Calculations on the reaction Ni(Me-amd)2(g) + 2 SiH(CH3)3(g) → Ni(s) + 2 [CH3][N]1[SiH]2[N]([CH3])[C]12[CH3](g) + 3 C2H6(g) (Me-amd: N,N'-dimethylacetamidinate) with CCSD(T) with measured sublimation enthalpies yield a reaction enthalpy ΔH at T = 298 K of 1.89 eV.

With ωB97M-V with measured sublimation enthalpies, we obtain for the reaction W(C6H6)2(g) + 15/2 O2(g) → W(s) + C6H6(g) + 6 CO2(g) + 3 H2O(g) (remark: this method missed its lab check) a reaction enthalpy ΔH at T = 298 K of -34.95 eV.

With ωB97M(2) with measured sublimation enthalpies and rev-vdW-DF2's formation energy of the solid, we obtain for the reaction Ru(EtCp)2(g) + Al(C2H5)3(g) → RuAl(s) + 11/6 EtCpH(g) + 7/2 C2H4(g) + 1/6 CH4(g) (EtCpH: 1-ethylcyclopentadiene) (remark: the same calculation in ωB97M-V missed its lab check) a reaction enthalpy ΔH at T = 298 K of 2.24 eV.

Calculations on the reaction Ti(N(CH3)2)3Cp(g) + 2 SiH3Cl(g) → TiSi2(s) + CpH(g) + 3 CH3NCH2(g) + 3 H2(g) + 2 HCl(g) with ωB97M(2) with measured sublimation enthalpies and rev-vdW-DF2's formation energy of the solid (remark: the same calculation in ωB97M-V missed its lab check) yield a reaction enthalpy ΔH at T = 298 K of 4.84 eV.